DFT results

DFT-LDA predicts that an ultrathin sheet of Mo1 Se2 (two layers, turned 180°, Se over Se) has a binding energy of the two layers of 0.117 J/m².

DFT-LDA predicts that an ultrathin sheet of Sb1 Sc1 Te3 (two layers, turned 180°, Te over a deeper Te) has a binding energy of the two layers of 0.268 J/m².

PET-MAD-S 1.6+D3(BJ) (machine-learned potential) gives an ultrathin sheet of Sb1 Sc1 Se2 Te1 (two layers, parallel, Te over Sb) a binding energy of the two layers of 0.409 J/m².

r2SCAN+rVV10 gives an ultrathin sheet of Mo1 Te2 (two layers, turned 180°, Te over Te) a binding energy of the two layers of 0.209 J/m².